PBE gives Be2BO2N (P3m1) a formation energy of -2.14 eV/atom.

r2SCAN predicts that CsCl-type InN has a formation energy of 1.11 eV/atom. As measured, InN (P63mc) has a formation enthalpy of -4.8 kcal/mol (298 K).

r2SCAN+rVV10 gives Sc2ZrAs2Se2 (C2/m) a volume of 23.0 Å³/atom.

r2SCAN+rVV10 predicts that Y2Mn3Cu (R-3m) has a net magnetic moment of 0.00 μB/atom.

r2SCAN+U gives MgFeV2O8 (P-1) a formation energy of -2.19 eV/atom.

r2SCAN predicts that MgS (F-43m) has a density of 2.07 g/cm³, an energy above competing phases of 29 meV/atom and a cohesive energy of 3.97 eV/atom. As measured, MgS (Fm-3m) has a cohesive energy of 739 kJ/mol (heats of formation). As measured, MgS (cubic, Fm-3m) has a density of 2.68 g/cm³ (298 K).

r2SCAN predicts that Cs2IrH5 (P4/mmm) has a density of 4.79 g/cm³ and a cohesive energy of 2.83 eV/atom.

r2SCAN predicts that KRh2Sb2 (I4/mmm) has a theoretical band gap of 0.00 eV.